Computed values

Crystal & Symmetry & System & Functional & Remark & Energy of substitution [eV] \\
\hline
Ba4Ta2O9 & P63/m & Ir at the Ta position, site fraction 1/4 & optB88-vdW & doubtful: it includes the strain energy of another functional's geometry & 8.54 \\
Ba2AuS3 & C2/m & Bi at the Au position, site fraction 1/5 & HSE06 & doubtful: it includes the strain energy of another functional's geometry & 0.41 \\
Ti2CN & P3m1 & Mn at the Ti position (site 6 of 6), site fraction 1/24 & r²SCAN & - & 2.97 \\
TaPd2 & Immm & Au at the Pd position, site fraction 1/18 & PET-OMat-S (machine-learned potential) & - & 0.39 \\